Calculated properties

t-HfO₂(100) on a cubic ErNiSb(110) substrate was studied in r2SCAN+rVV10 with HSE06 band edges (remark: 4f levels left out), where its valence band offset ΔEv (positive if lower in the substrate) equals -4.58 eV and its conduction band offset ΔEc (positive if lower in the substrate) equals 1.33 eV.

Within r2SCAN+rVV10 with HSE06 band edges, anti-K2NiF4-type Ca₄Bi₂O(001) on a cubic Ge(111) substrate is found to have a valence band offset ΔEv (positive if lower in the substrate) of -0.48 eV and a conduction band offset ΔEc (positive if lower in the substrate) of -0.22 eV.

Within r2SCAN+rVV10 with HSE06 band edges, 6H SiC(0001)B on a t-HfO₂(101) substrate is found to have a valence band offset ΔEv (positive if lower in the substrate) of 1.78 eV and a conduction band offset ΔEc (positive if lower in the substrate) of -1.61 eV.

Within r2SCAN+rVV10 with HSE06 band edges, Pca21 CoAsS(120) on I-42d ZnCN2(110) is found to have a valence band offset ΔEv (positive if lower in the substrate) of 0.78 eV and a conduction band offset ΔEc (positive if lower in the substrate) of -2.36 eV.

P21 Te2O5(001) on Pnnm In4Te3(100) was studied in r2SCAN+rVV10 with HSE06 band edges, where its valence band offset ΔEv (positive if lower in the substrate) equals -2.32 eV and its conduction band offset ΔEc (positive if lower in the substrate) equals 0.55 eV.

Within r2SCAN+rVV10 with HSE06 band edges, orthorhombic Sr₃Sn₂O₇(100) on an orthorhombic SrBi₂Ta₂O₉(100) substrate is found to have a valence band offset ΔEv (positive if lower in the substrate) of 0.09 eV and a conduction band offset ΔEc (positive if lower in the substrate) of 0.49 eV.

cubic ZnTe(110) on a tetragonal CdZnTe₂(112) [zincblende (110)] substrate was studied in r2SCAN+rVV10 with dielectric-dependent hybrid r2SCAN band edges (remark: not checked against measurements), where its valence band offset ΔEv (positive if lower in the substrate) equals 0.02 eV and its conduction band offset ΔEc (positive if lower in the substrate) equals 0.51 eV.

hexagonal CdSe(101̄0) on a trigonal BaMg₂Sb₂(0001) substrate was studied in r2SCAN+rVV10 with HSE06 band edges, where its valence band offset ΔEv (positive if lower in the substrate) equals -0.73 eV and its conduction band offset ΔEc (positive if lower in the substrate) equals -0.44 eV.

Within r2SCAN+rVV10 with HSE06 band edges, cubic GeTe(100) on a monoclinic Ga₂O₃(100) substrate is found to have a valence band offset ΔEv (positive if lower in the substrate) of 3.19 eV and a conduction band offset ΔEc (positive if lower in the substrate) of -0.69 eV.

Within r2SCAN+rVV10 with HSE06 band edges, P42/mnm GeO2(100) on P-3m1 Ge2Sb2Te5(0001) is found to have a valence band offset ΔEv (positive if lower in the substrate) of -3.80 eV and a conduction band offset ΔEc (positive if lower in the substrate) of -0.38 eV.

Within r2SCAN+rVV10 with HSE06 band edges, orthorhombic Mg₂SiO₄(101) on a hexagonal YCuO₂(112̄0) substrate is found to have a valence band offset ΔEv (positive if lower in the substrate) of -1.95 eV and a conduction band offset ΔEc (positive if lower in the substrate) of 0.90 eV.

cubic Ge(111) on a trigonal SrMg₂Sb₂(0001) substrate was studied in r2SCAN+rVV10 with HSE06 band edges, where its valence band offset ΔEv (positive if lower in the substrate) equals 0.28 eV and its conduction band offset ΔEc (positive if lower in the substrate) equals -0.34 eV.

Within r2SCAN+rVV10 with HSE06 band edges, cubic BP(110) on an orthorhombic CaTiO₃(001) substrate is found to have a valence band offset ΔEv (positive if lower in the substrate) of 3.49 eV and a conduction band offset ΔEc (positive if lower in the substrate) of 1.51 eV.

rhombohedral TlSbTe₂(0001) on a β-ZrMo₂O₈(201̄) substrate was studied in r2SCAN+rVV10 with HSE06 band edges, where its valence band offset ΔEv (positive if lower in the substrate) equals 4.31 eV.

Within r2SCAN+rVV10 with HSE06 band edges, monoclinic ZnAs₂(100) on a rhombohedral SbI₃(011̄2) substrate is found to have a valence band offset ΔEv (positive if lower in the substrate) of 1.25 eV and a conduction band offset ΔEc (positive if lower in the substrate) of -0.06 eV.

Within r2SCAN+rVV10 with HSE06 band edges, SiO₂(101) [P4₃2₁2] on an orthorhombic BaSiN₂(010) substrate is found to have a valence band offset ΔEv (positive if lower in the substrate) of -3.65 eV and a conduction band offset ΔEc (positive if lower in the substrate) of -0.19 eV.

Fdd2 PtF4(010) on P63/mmc MoTe2(0001) was studied in r2SCAN+rVV10 with HSE06 band edges, where its valence band offset ΔEv (positive if lower in the substrate) equals -1.98 eV and its conduction band offset ΔEc (positive if lower in the substrate) equals 0.12 eV.

R3m MoS2(0001) on R3m InSe(0001) was studied in r2SCAN+rVV10 with HSE06 band edges, where its valence band offset ΔEv (positive if lower in the substrate) equals 0.18 eV and its conduction band offset ΔEc (positive if lower in the substrate) equals 0.46 eV.

cubic GaSb(111)B on a hexagonal CdSe(0001)A substrate was studied in r2SCAN+rVV10 with HSE06 band edges, where its valence band offset ΔEv (positive if lower in the substrate) equals 1.53 eV and its conduction band offset ΔEc (positive if lower in the substrate) equals 0.69 eV.

matlockite-type BaHCl(101) on a tetragonal Ga₂AsP(100) [zincblende (110)] substrate was studied in r2SCAN+rVV10 with HSE06 band edges, where its valence band offset ΔEv (positive if lower in the substrate) equals -2.78 eV and its conduction band offset ΔEc (positive if lower in the substrate) equals -0.11 eV.

P63mc CdSe(11-20) on I-42m Cu2ZnGeSe4(101) was studied in r2SCAN+rVV10 with HSE06 band edges, where its valence band offset ΔEv (positive if lower in the substrate) equals -0.93 eV and its conduction band offset ΔEc (positive if lower in the substrate) equals -0.26 eV.

orthorhombic SrSnO₃(010) on an orthorhombic SrHfO₃(010) substrate was studied in r2SCAN+rVV10 with HSE06 band edges, where its valence band offset ΔEv (positive if lower in the substrate) equals -0.05 eV and its conduction band offset ΔEc (positive if lower in the substrate) equals -2.22 eV.

monoclinic La₂Si₂O₇(001) on a hexagonal BeO(101̄0) substrate was studied in r2SCAN+rVV10 with HSE06 band edges, where its valence band offset ΔEv (positive if lower in the substrate) equals -0.07 eV and its conduction band offset ΔEc (positive if lower in the substrate) equals -2.71 eV.

orthorhombic P(010) on a tetragonal Cu₂ZnGeSe₄(101) substrate was studied in r2SCAN+rVV10 with HSE06 band edges, where its valence band offset ΔEv (positive if lower in the substrate) equals 0.62 eV and its conduction band offset ΔEc (positive if lower in the substrate) equals 0.21 eV.

trigonal CaCd₂P₂(0001) on a rhombohedral MoS₂(0001) substrate was studied in r2SCAN+rVV10 with HSE06 band edges, where its valence band offset ΔEv (positive if lower in the substrate) equals 0.91 eV and its conduction band offset ΔEc (positive if lower in the substrate) equals 1.11 eV.

tetragonal Sr₄P₂O(110) on a tetragonal GeO₂(110) substrate was studied in r2SCAN+rVV10 with HSE06 band edges, where its valence band offset ΔEv (positive if lower in the substrate) equals 3.81 eV and its conduction band offset ΔEc (positive if lower in the substrate) equals 1.96 eV.

In the lab, the interface of GaSb with InAs shows a valence band offset of 0.51 eV (GaSb's edge is the higher, (001) face). Within r2SCAN+rVV10 with HSE06 band edges, cubic GaSb(110) on a cubic InAs(110) substrate is found to have a valence band offset ΔEv (positive if lower in the substrate) of 0.58 eV.

I4/mmm Ba2ZrS4(001) on P63mc CdS(11-20) was studied in r2SCAN+rVV10 with HSE06 band edges, where its valence band offset ΔEv (positive if lower in the substrate) equals -0.29 eV and its conduction band offset ΔEc (positive if lower in the substrate) equals -1.12 eV.

Pmn21 Cu2ZnSiS4(110) on P-4m2 CdZnTe2(001) [zincblende (100)] was studied in r2SCAN+rVV10 with HSE06 band edges, where its valence band offset ΔEv (positive if lower in the substrate) equals -0.45 eV and its conduction band offset ΔEc (positive if lower in the substrate) equals 0.72 eV.

Within r2SCAN+rVV10 with HSE06 band edges, rhombohedral AlF₃(101̄4) on a cubic SrTiO₃(110) substrate is found to have a valence band offset ΔEv (positive if lower in the substrate) of -2.98 eV and a conduction band offset ΔEc (positive if lower in the substrate) of 4.43 eV.

Within r2SCAN+rVV10 with HSE06 band edges, F-43m CdSe(110) on R-3m KBiS2(10-14) is found to have a valence band offset ΔEv (positive if lower in the substrate) of 0.12 eV.

Within r2SCAN+rVV10 with HSE06 band edges, F-43m AlAs(110) on I4/mmm Th2N2Te(101) is found to have a valence band offset ΔEv (positive if lower in the substrate) of -0.38 eV and a conduction band offset ΔEc (positive if lower in the substrate) of -0.44 eV.